r2SCAN gives Mg on Sc's site next to N on O's site in cubic Sc2O3 [Ia-3] (in its lowest form at each charge) (remark: the supercell may bias an open shell's anisotropy; not checked against measurements) a lowest principal value of the defect elastic dipole, q = +1, Fermi energy at the valence-band maximum (expansion positive) of -5.1 eV, a middle of the three eigenvalues of the elastic dipole P, charge state q = +1, Fermi level pinned at the VBM, P > 0 for expansion of 4.0 eV and a P_1 in the +1 charge state for E_F = E_v (elastic dipole principal values ordered P_1 ≥ P_2 ≥ P_3, positive for dilatation of the crystal) of 5.8 eV.
r2SCAN gives an O atom (bonded to 2 Ga and 1 Zn; 3.17 Å from the defect) at interstitial H (charge -1; as H on metal; nearest metals Zn at 1.7 Å, Ga at 1.9 Å, Ga at 2.8 Å, In at 2.8 Å and Zn at 2.9 Å) in amorphous In-Ga-Zn-O (In:Ga:Zn = 1:3:6) (remark: such values missed their lab check; a learned potential made the glass; usually not the lowest form at this charge) a NQCC C_Q for ¹⁷O of 5.22 MHz and an EFG asymmetry parameter η of 0.27.
G0W0@ωB97X-D3(BJ)//ωB97X-D3(BJ) predicts that gaseous BiCl3 (name: bismuth trichloride) (remark: not checked against measurements) has a binding energy of occupied level 8 counted down from the HOMO, degenerate levels counted once of 25.9 eV.
LAK with a full core hole on r²SCAN geometries predicts that an O atom (neighbours Zn at 1.90 Å (which has 4 O), Zn at 1.98 Å (4 O), Zn at 2.22 Å (4 O), In at 2.32 Å (6 O)) in amorphous indium zinc oxide with an atomic In:Zn ratio of 1:2 (no defects, quench #7, broadening = 1 eV, energy calibrated to expt. ZnO peak) (remark: not checked against measurements; a learned potential made the glass) has an O K-edge absorption cross section at the 1st of 2 peaks of 1.21 Mb and a peak absorption cross section at the oxygen K edge (2nd peak out of 2) of 0.45 Mb.
PBEsol on HSE06 geometries predicts that Al on C's site next to O on C's site in C [Fd-3m] (charge -2, spin 1/2, about C1 symmetry, nucleus: C with 4 C at 1.53 to 1.55 Å, 2.31 Å from the atom with the most spin) has a ¹³C Fermi contact term a of 51.4 MHz, an axial component b of the carbon-13 hyperfine tensor (A∥ = a + 2b) of 4.20 MHz and an atomic spin population (Voronoi partitioning) of 0.042 electrons.
r²SCAN on HSE06 geometries gives a manganese–vacancy defect pair (Mn_{Ga}–V_{N}) in wurtzite gallium mononitride [P63mc, no. 186] (charge +1, spin 2, about Cs symmetry, nucleus: Mn with 3 N at 1.92 to 1.93 Å, part of the defect and with the most spin) an atomic spin population (Voronoi partitioning) of 3.745 electrons.
RPBE//rev-vdW-DF2 predicts that the reaction Ni(Cp)* → Ni* + (Cp)* on Al-terminated NiAl(100) (remark: a much lower path may exist; the saddle is mainly another motion than the bond's breaking) has a barrier height from the adsorbed reactant to the transition state of 1.13 eV.
r2SCAN gives a Ta atom (bonded to 5 C at 2.14 to 2.33 Å; 2.2 Å from the defect's centre; in the electrode's outer plane) at an O vacancy (2.1 Å into the monoclinic HfO2(001) from the electrode's outer plane) in a stack of monoclinic HfO2(001) between TaC(001) electrodes (remark: one small model of the interface; the stack has a lower, rebuilt form; atoms move off their sites) a ground-state QTAIM charge of Ta of 1.71 e.
r²SCAN+rVV10//rev-vdW-DF2 gives the surface reaction AlHCl2* → AlHCl* + Cl* over η2-CuAl(001) (Al/Cu termination, b < c < a setting) (remark: this method puts whole depositions too far uphill) a reaction energy at infinite separation of the adsorbed species of 0.16 eV.
r2SCAN predicts that an O atom (bonded to 1 Ga and 3 Zn; 2.81 Å from the defect) at an O vacancy holding one H (charge +1; as H on metal; the missing O was bonded to 1 Ga and 2 Zn; nearest metals Ga at 1.8 Å, Zn at 1.9 Å, Zn at 2.4 Å, Zn at 3.3 Å and Zn at 3.6 Å) in amorphous gallium zinc oxide with an atomic Ga:Zn ratio of 1:5 (remark: not checked against measurements; a learned potential made the glass; without the cell's charged background, about 0.2 eV higher per unit of positive charge; with the core hole its sign may differ) has an initial-state O 1s binding energy relative to the average for oxygen in the defect-free film of 0.48 eV and an O 1s BE shift (initial state only, same atom, defective minus pristine) of 0.25 eV.
rev-vdW-DF2 gives W in place of one Si atom 4.6 Å below the Si/Ti-terminated C54-TiSi2(131) surface (axes a < b < c) a perpendicular height of tungsten measured from the outermost atoms of the clean surface of -4.79 angstrom, an off-centre displacement of the tungsten atom of 0.22 angstrom, a shortest d(W–Ti) of 2.56 angstrom, a shortest d(W–Si) of 2.61 angstrom, a net Bader charge of W of -0.29 e and a maximum host-atom displacement Δr_max of 0.11 angstrom.
HSE06 predicts that an oxygen–vacancy defect pair (O_{N}–V_{B}) in c-boron nitride (defect charge +1, electron spin 3/2, point symmetry close to C_3v) (remark: a state with opposed spins is lower; not HSE06's ground state) has a total spin-up minus spin-down population of the B atoms of -0.03 electrons, a total spin-up minus spin-down population of the N atoms of 2.98 electrons and a total spin-up minus spin-down population of the O atoms of 0.06 electrons.
r²SCAN+rVV10 gives CF4 adsorbed on a free monolayer of WS2 (coverage 0.72 per nm², intact) a net QTAIM charge of the adsorbate of -0.02 e and an adsorption-induced change in vacuum level, ΔE_vac of -0.03 eV.
RPBE on rescaled r²SCAN geometries gives a freestanding (112) thin film (t = 0.66 nm) of niobium monophosphide [I41md, no. 109] (6 atomic planes, asymmetric terminations, Nb-terminated upper surface with an ordered array of 3.4 O adatoms per nm², 300 K, current parallel to [1-10]) (remark: not checked against measurements) a ballistic conductance divided by width (G_b/W) of 1.98 G₀/nm, a ballistic Landauer conductance per cross-sectional area G/A of 0.232 ×10¹⁵ S/m², a ballistic conductance per unit area relative to bulk of 3.39 and an electrical conductivity normalized to the bulk value for the same constant relaxation time of 1.17.
r²SCAN+rVV10//rev-vdW-DF2 predicts that the reaction Co(acac)2* → Co(acac)* + acac* on Si-terminated CoSi2(111) precovered with 6.1 Co per nm² (1.49 nm² cell, acac: acetylacetonate) (remark: the same calculation in rev-vdW-DF2 missed its lab check on clean surfaces' barriers; may include the slab's own magnetism; the barrier may be too high, as the path starts above the reactants' lowest state; may be bound too weakly, as this method favours another spin) has a barrier height from the adsorbed reactant to the transition state of 0.56 eV.
r²SCAN on r²SCAN+rVV10 geometries gives a C atom (in CO; bonded to O, and to 3 Ni of the surface) of reacted Mo(CO)6 (split into C5MoO5 (on Ni) and CO (on Ni)) on uncovered (111) face of nickel (areal coverage of 1.20 per square nanometer) (remark: other products may be lower) a ground-state QTAIM charge of C of 0.71 e, a Q_Bader of C (final state, incl. core-hole charge) of 0.01 e and a Bader electron gain ΔN of the adsorbate in response to core ionization (overestimates the transferred charge) of 1.16.
DD-PBE0 on HSE06 geometries gives Ga on Al's site next to N on O's site in theta-Al2O3 [C2/m] (charge 0, spin 1/2, on the Al site with 4 O at a mean 1.77 Å and the O site with 3 Al at a mean 1.79 Å, about C1 symmetry, nucleus: Ga with 3 O at 1.82 to 1.86 Å and 1 N at 1.85 Å, part of the defect, 1.85 Å from the atom with the most spin) (remark: the isotropic part lacks core polarization) a ⁶⁹Ga isotropic hyperfine coupling of -135 MHz and a b(⁶⁹Ga) (axial hf term, A∥ = a + 2b) of 3.59 MHz.
r²SCAN on r²SCAN+rVV10 geometries gives reacted HBr (split into Br (on Cu) and H (on Cu)) on uncovered (100) face of copper (areal coverage of 0.99 per square nanometer) (remark: other products may be lower) a post-adsorption work function φ of 4.61 eV.
transition-state theory on HSE06-D3(BJ)//r²SCAN+rVV10 with a CCSD(T) cluster correction predicts that the etch step (*N)2(*NH)SiH + HF(g) + HF(g) → (*N)(*NH)SiHF + *NH + HF(g) (HF breaking the Si-N back bond (to *N), with a second HF as the proton's relay) on β-Si3N4(0001) with 6.0 Si-H and 6.0 NH per nm² (1.50 nm² cell) (remark: r2SCAN+rVV10 missed its lab check on barriers) has a log₁₀ of the surface reaction rate constant k (s⁻¹) from the adsorbed state at 25 °C of -3.8, a log₁₀ of the surface reaction rate constant k (s⁻¹) from the adsorbed state at 250 °C of 3.0 and a log₁₀ of the surface reaction rate constant k (s⁻¹) from the adsorbed state at 600 °C of 6.6.
rev-vdW-DF2 predicts that the band of the O-H stretch of OH bonded to Ir and Si (one mode per cell) at the reacting site after the step O-H* + Ir(EtCp)(cod) → O-Ir(cod)* + EtCpH (cod = 1,5-cyclooctadiene) on hydroxylated (101) face of α-cristobalite SiO2 with 4.9 OH nm⁻² present as single silanols (computational cell 1.6 nm² in area) (remark: the product may have lower forms) has an avg. bond length (stretching bonds) of 0.977 angstrom.
LAK on r²SCAN geometries gives an In atom (bonded to 5 O at 2.11 to 2.17 Å) in amorphous In-Ga-Zn-O (In:Ga:Zn = 10:1:1) (defect-free quenched configuration #6) (remark: such values missed their lab check, which had only other elements; a learned potential made the glass) a ¹¹⁵In nuclear quadrupole coupling constant (C_Q) of 248 MHz.
PBEsol at r²SCAN's lattice predicts that a carbon–fluorine defect pair (C_{O}–F_{O}) in bixbyite indium sesquioxide (charge +1, C1 symmetry, local vibrational mode: the highest of 3, mainly a stretch of In-C) (remark: its lab check passed, but had no case like this) has a harmonic frequency ω of 743 cm^-1.
HSE06 gives an aluminum–oxygen defect pair (Al_{Si}–O_{C}) in 4H-carborundum (4H polytype, charge 0, spin 1/2, on the hexagonal site of C and the quasi-cubic site of Si, about C1 symmetry, nucleus: Si with 4 C at 1.87 to 1.89 Å, 2.9 Å from the atom with the most spin, the 2nd highest in isotropic coupling's size of 3 such) (remark: the isotropic part lacks core polarization) a weakest principal silicon-29 hyperfine coupling of -27.8 MHz, a ²⁹Si hyperfine parameter A_2 (principal values ordered by magnitude) of -28.7 MHz and a silicon-29 hyperfine interaction along the principal axis of strongest coupling of -33.9 MHz.
ωB97M-V/SMD//B3LYP-D4 predicts that the aqueous reaction HF + Ge(GeH3)(OGeH3)3 → GeF(OGeH3)3 + GeH4 (undissociated molecules at 1 mol/L in pure water, no explicit solvent) (remark: checked against only a few measurements; the continuum hydrates HF too weakly) has a Gibbs free energy change for the reaction at 25 °C of -38.7 kJ/mol and an electronic energy change of the reaction of -24.6 kJ/mol.